- calcium protactinium phosphide CaPaP2 (R-3m): DFT (r2SCAN) computed band gap E_g 0.00 eV